First-principles data

When rhombohedral La(HCO2)3 (lanthanum formate) [R3m, no. 160] is calculated with r2SCAN, the bulk modulus B is 75.5 GPa.

When cubic CaCuAgIn [F-43m, no. 216] is calculated with r2SCAN, the formation energy is -0.2 eV atom⁻¹.

When orthorhombic Y2Au3Al4Si2 [Cmmm, no. 65] is calculated with r2SCAN, the formation energy is -0.7 eV atom⁻¹.

When tetragonal Na4NpO5 [I4/m, no. 87] is calculated with r2SCAN shifted to the HSE06 gap, the long-wavelength limit of the optical refractive index n∞ is 1.82, the optical dielectric constant is 3.31, the real part of the complex refractive index at 589 nm is 1.86, the birefringence in the long-wavelength limit is 0.084, the double refraction for 589 nm light is 0.080 and the Abbe's number is 31.

We ran r2SCAN+rVV10 on orthorhombic TaTe5 [Cmcm, no. 63] and found that its C_abs/V of a small sphere in water (400–700 nm) is 15 μm²/μm³ and its C_abs/V of a small sphere in water (700–1350 nm) is 5.9 μm²/μm³.

We ran HSE06 on orthorhombic BaSm2CoO5 [Immm, no. 71] (remark: 4f moments left out) and found that its maximum absolute site-projected moment within Co spheres is 2.48 μ_B.

When tetragonal Y2Sb [I4/mmm, no. 139] is calculated with r2SCAN+rVV10, the C_abs/V of a small sphere in water (400–700 nm) is 14 μm²/μm³ and the C_abs/V of a small sphere in water (700–1350 nm) is 9.1 μm²/μm³.

When monoclinic C4H6O6Zn [P21/c, no. 14] is calculated with r2SCAN+rVV10, the electron m* (∥ a) is 0.98 m_0 and the me* (⊥ ab) is 16 m_0.

We ran r2SCAN on hexagonal U2PtAl3 [P63/mmc, no. 194] and found that its bare plasma frequency ωpl is 2.30 eV, its vF,rms is 2.08 ×10⁵ m/s, its ρ0 × λ is 22.8 ×10⁻¹⁶ Ω m², its lowest plasma frequency ωp is 2.11 eV, its maximum plasma frequency is 2.63 eV and its ρλ along the most favorable axis is 15.7 ×10⁻¹⁶ Ω m².

We ran r2SCAN+rVV10 on monoclinic K3TiCl7 [Cm, no. 8] and found that its occupation n_3p per K atom is 6.0, its centroid of the occupied K 3p PDOS (E_VBM = 0) is -11.72 eV, its occupation n_3d per Ti atom is 2.4, its occupation n_3p per Cl atom is 5.5 and its centroid of the occupied Cl 3p PDOS (E_VBM = 0) is -1.60 eV.

When rhombohedral CaY2SnO6 [R3, no. 146] is calculated with r2SCAN, the occupation n_4d per Y atom is 1.2, the centroid of the occupied Y 4d PDOS (E_VBM = 0) is -1.94 eV, the occupation n_5s per Sn atom is 0.7, the centroid of the occupied Sn 5s PDOS (E_VBM = 0) is -6.56 eV, the occupation n_5p per Sn atom is 0.9 and the centroid of the occupied Sn 5p PDOS (E_VBM = 0) is -3.05 eV.

When cubic HfB12 (hafnium dodecaboride) [Fm-3m, no. 225] is calculated with r2SCAN, the bare plasma frequency ωpl is 6.79 eV, the vF,rms is 12.2 ×10⁵ m/s and the ρ0 × λ is 13.0 ×10⁻¹⁶ Ω m².